First-principles data

MgTi2Pd3 (P4/mmm); DFT-PBEsol; resistivity at 300 K: 29.9 μΩ cm
Ti2AlC (R-3m); DFT-PBEsol; resistivity at 300 K: 15.5 μΩ cm [observed: Ti2AlC (MAX phase): resistivity 36 μΩ cm (300 K, residual resistivity ratio 4.9)]
LaHfAs (P4/nmm); DFT-PBEsol; resistivity at 300 K: 34.7 μΩ cm
SrRu2Ga3 (P6/mmm), lattice fixed to that of CaRu2Ga3; DFT-PBEsol; resistivity at 300 K: 47.8 μΩ cm